First-principles data

Q: What does r2SCAN-D4//PBE0-D3(BJ) give for the gas-phase reaction BiH2(vinyl) → BiH + C2H4 (remark: not checked against measurements; spin-orbit coupling is treated only roughly)?
A: The ΔrH(298 K) is -24.3 kJ/mol.

Q: What does RPBE//r2SCAN+rVV10 give for the ligand transfer F* + SiHCl(CH3)2 → Cl* + SiHF(CH3)2, which hands Cl to a top Hf atom (originally bonded to 5 F and 1 O) on amorphous HfO2 with 6.7 F per nm² (1.19 nm² cell) (remark: not checked against measurements; one patch of a glass that a learned potential made; the surface is metastable, as it has a lower form)?
A: The E_ads of the reactant prior to reaction (more negative = stronger binding) is 0.15 eV, the overall reaction energy, separated reactants to separated products is -0.03 eV, the final-state energy before desorption, relative to the separated reactants is 0.29 eV and the ΔE_des of the gaseous product is -0.32 eV.

Task: estimate the RPBE result for one Ge adatom on pristine θ-TaN(0001) with Ta termination (remark: the same calculation in r2SCAN+rVV10 missed its lab check on barriers).
Answer: lowest-barrier direction's hop activation energy 0.316 eV

Task: estimate the r2SCAN with semicore states result for an O atom (bonded to 3 Zn at 1.86 to 1.90 Å) in a-GaZnO (Ga:Zn = 1:5) (defect-free, quenched sample 2) (remark: such values missed their lab check; a learned potential made the glass).
Answer: ¹⁷O quadrupolar coupling constant C_Q 4.32 MHz

Task: estimate the HSE06 on r2SCAN geometries result for an O atom (bonded to 1 In and 2 Ga; 2.93 Å from the defect) at interstitial H (charge -1; as H on metal; nearest metals Zn at 1.6 Å, In at 2.1 Å, Ga at 2.3 Å, Ga at 2.9 Å and Ga at 3.0 Å) in InGaZnO₄ (amorphous, quench rate = 270 K/ps) (remark: such values missed their lab check; a learned potential made the glass; usually not the lowest form at this charge).
Answer: ¹⁷O quadrupolar coupling constant C_Q 4.73 MHz

Task: estimate the r2SCAN ΔSCF on r2SCAN+rVV10 geometries result for a surface O atom (bonded to H and Si, and to Ga of the adsorbate; 0.1 Å above the adsorbate-free surface's top heavy atom) beside intact adsorbed Ga(NMe2)3 on α-cristobalite SiO2(101) with 4.9 single silanols per nm² (coverage 0.61 per nm²) (remark: its lab check passed, but had no case like this; at best metastable, as a reacted form is lower).
Answer: binding energy Eb of the oxygen 1s level with respect to the vacuum level of the surface without adsorbates (calibrated to one measured line) 539.25 eV, O 1s relative binding energy (substrate line set to zero) 1.28 eV, O 1s core-level shift excluding final-state screening, relative to the same line of the substrate 1.34 eV and final-state contribution to the O 1s core-level shift relative to the substrate peak -0.06 eV

Q: What does RPBE//rev-vdW-DF2 give for the reaction CH4* → CH3* + H* on Al/Ni-terminated NiAl(110) precovered with 5.3 CH3 per nm² (0.94 nm² cell) (remark: not checked against measurements)?
A: The reaction energy for separately adsorbed reactants and products is 1.00 eV.

Task: estimate the B3LYP-D4/C-PCM result for the first reaction intermediate formed when the OH⁻ ion cleaves the Si-Ge bond of SiH(GeH₃)₂-GeH₃ (a model cluster for SiGe) in aqueous solution (3 further explicit waters, etchant at 1 mol/L, associative path; at this point: adduct).
Answer: distance between the central Si and the leaving Ge 2.391 angstrom, silicon–oxygen distance in the new bond 1.822 angstrom and angle subtended at the central atom by the added group and the leaving group 93 deg

Task: estimate the DD-PBE0 on HSE06 geometries result for the Hᵢ-V_O associate in ordered Hf₀.₅Zr₀.₅O₂ (Pc) (polar orthorhombic phase, Hf and Zr in alternate (001) planes, charge -2, spin 1/2, on the O site with 1 Hf and 2 Zr at a mean 2.11 Å, about C1 symmetry, nucleus: Hf with 1 H at 2.02 Å and 6 O at 2.03 to 2.19 Å, 3.7 Å from the atom with the most spin).
Answer: integrated spin magnetization in the atom's Voronoi volume 0.015 electrons

Q: What does rev-vdW-DF2 give for the band of the O-H stretch of OH bonded to two In (one mode per cell) at the reacting site before the step O-H* + SiMe3(NMe2) → O-SiMe3* + HNMe2 on hydroxylated bixbyite In₂O₃(111) surface with 3.4 bridging OH/nm² (1.8 nm² cell) (remark: not checked against measurements)?
A: The IIR per cell (E ⊥ surface) is 12 km/mol.

Task: estimate the scalar-relativistic MP2 result for an isolated neutral Cl–Pb atom pair (lowest electronic state found, relative to the separate atoms) (remark: not checked against measurements).
Answer: E_int at R = 0.4 Å 3829.9 eV, E_int at R = 0.45 Å 2728.3 eV, E_int at R = 0.6 Å 1139.0 eV, E_int at R = 0.7 Å 678.8 eV, E_int at R = 0.8 Å 412.0 eV and E_int at R = 0.9 Å 257.9 eV

Q: What does HSE06 hybrid DFT give for orthorhombic CuS (r2SCAN structure, axes a < b < c)?
A: The ρ₀λ product along a (constant mean free path approximation) is 15.5 ×10⁻¹⁶ Ω m², the product of bulk resistivity and electron mean free path for current along b, with constant mean free path is 15.7 ×10⁻¹⁶ Ω m², the resistivity–mean free path product for transport along c, constant-λ approximation is 125 ×10⁻¹⁶ Ω m² and the constant-mean-free-path ρλ (harmonic mean over the three principal axes) is 22.0 ×10⁻¹⁶ Ω m².

Task: estimate the LAK on r2SCAN geometries result for an O atom (bonded to 2 Ga and 1 Zn; 3.56 Å from the defect) at interstitial H (charge -1; as H on metal; nearest metals Ga at 1.6 Å, Ga at 2.2 Å, Ga at 3.0 Å, Zn at 3.1 Å and Zn at 3.3 Å) in a-GaZnO (Ga:Zn = 1:1) (remark: such values missed their lab check; a learned potential made the glass; usually not the lowest form at this charge).
Answer: ¹⁷O quadrupolar coupling constant C_Q 5.06 MHz

Task: estimate the r2SCAN+SOC result for Al1 Au1 (P2₁/m) (r2SCAN structure, axes b < a < c).
Answer: constant-mean-free-path ρλ (harmonic mean over the three principal axes) 13.9 ×10⁻¹⁶ Ω m²

Q: What does r2SCAN+rVV10 give for a surface O atom (bonded to H and 2 Al; accepting an H bond from O, donating an H bond to F; 2.4 Å below the adsorbate-free surface's top heavy atom) beside reacted MoF6 (split into F5MoO (with O from the slab, with no bond to the surface) and F (on Al)) on amorphous Al2O3 with 7.2 OH per nm² (coverage 0.90 per nm²) (remark: one small patch, and a learned potential made the glass; the surface is metastable, as it has a lower form; includes a rearrangement of the slab; other products may be lower)?
A: The bond length d(O-H) is 1.00 angstrom, the smallest bonded O–Al distance is 1.81 angstrom, the longest O–Al bond length is 1.84 angstrom, the H···F distance as donor D in D–H···F is 1.56 angstrom and the H···acceptor distance of the hydrogen bond accepted from O is 1.87 angstrom.

Q: What does CCSD(T)//ωB97X-D3(BJ) give for the gas-phase dissociative electron attachment e⁻ + AlH2(OSiMe3) → AlH(OSiMe3)⁻ + H (remark: not checked against measurements)?
A: The Eth (thermochemical, 0 K) is 2.31 eV.

Q: What does DFT (PBEsol) give for a perovskite (SrTiO₃)_8 cell with N occupying 2 of the O positions and 1 more left vacant (lowest arrangement found, stress-free, space group P1, pseudocubic axes a ≤ b ≤ c, single domain at 0 K and fixed strain) (remark: the same calculation in r2SCAN+rVV10 missed its lab check; functionals disagree on whether it's polar; the cell is polar, so this may be a frozen ferroelectric's response; omits the quantum motion that keeps real SrTiO3 non-polar)?
A: The dielectric constant along b between fields of ±1 MV/cm is 158, the change in b-axis polarization from 0 to 1 MV/cm, for the stiffer sign of the field is 11.85 μC/cm2, the volumetric capacitive energy density at 1 MV cm⁻¹ along b, for the field sign giving the smaller induced polarization is 4.77 J/cm³, the electric-field-induced polarisation under 1 MV/cm in the more polarisable sense of the b axis is 16.01 μC/cm2 and the energy stored per unit volume in a 1 MV/cm field along the softer of the ±b directions is 4.33 J/cm³.

Q: What does RPBE//rev-vdW-DF2 give for the SiHF/W(110) adsorption system (remark: the same calculation in rev-vdW-DF2 missed its lab check)?
A: The formation energy referenced to gas-phase HF, SiH₄ and H₂ is -2.58 eV.

Task: estimate the binary-encounter-Bethe (BEB) theory on Hartree-Fock orbitals with an ωB97M-V threshold result for gaseous MoCl3I (name: trichloroiodomolybdenum) (remark: not checked against measurements; its ionization threshold is unsure; Hartree-Fock's electronic state may differ from DFT's).
Answer: electron-impact total ionization cross section (TICS) at 70 eV 17.7 Å², electron-impact total ionization cross section (TICS) at 100 eV 16.9 Å², electron-impact total ionization cross section (TICS) at 200 eV 13.0 Å², electron-impact total ionization cross section (TICS) at 500 eV 7.48 Å² and electron-impact total ionization cross section (TICS) at 1000 eV 4.49 Å²

Q: What does r2SCAN-D4//ωB97X-D3(BJ) give for the gas-phase dissociation nPrCOOH → CH3CH2CH2CO + OH (parent molecule: butyric acid) (remark: not checked against measurements)?
A: The bond strength (BDE, 0 K) is 4.52 eV.

Task: estimate the HSE06 hybrid DFT result for the V_O-V_O associate in zircon-type ZrSiO₄ (in its lowest form at each charge) (remark: the supercell may bias an open shell's anisotropy; not checked against measurements).
Answer: slope of defect formation energy vs. (001) biaxial tensile strain, charge state +1, Fermi level at VBM -12 meV/%, strain derivative of the defect formation energy for uniaxial stress along [100] (tensile strain positive), charge state +1, EF at the VBM, minimum over defect orientations -36 meV/% and formation energy change per unit tensile strain under [100] uniaxial stress, highest value over orientations, q = +1, EF at the valence band maximum 24 meV/%

Q: What does r2SCAN meta-GGA give for the Cᵢ-B_Si associate in 4H-SiC (P6₃mc) (4H polytype, charge +1, Cs symmetry, local vibrational mode: the 3rd highest of 5)?
A: The ¹¹B→¹⁰B isotope shift of the harmonic frequency for the defect's B atom is 26.5 cm-1.

Task: estimate the PBEsol ΔSCF on r2SCAN+rVV10 geometries result for a surface Co atom (bonded to 9 Co, and to O of the adsorbate; 0.1 Å above the adsorbate-free surface's top heavy atom; one of 3 alike) beside reacted N2O (split into N2 (on Co) and O (on Co)) on pristine Co(0001) (coverage 1.19 per nm²) (remark: other products may be lower; about the mean of a spin-split line).
Answer: Co 2p3/2 relative binding energy (substrate line set to zero) -0.01 eV

Task: estimate the scalar-relativistic LDA result for an isolated neutral Br–La atom pair (lowest electronic state found, head-on collision, by centre-of-mass energy) (remark: not checked against measurements).
Answer: r_min(E = 1 eV) 1.933 angstrom, r_min(E = 3 eV) 1.874 angstrom, r_min(E = 10 eV) 1.731 angstrom, r_min(E = 30 eV) 1.518 angstrom, r_min(E = 100 eV) 1.220 angstrom and r_min(E = 300 eV) 0.939 angstrom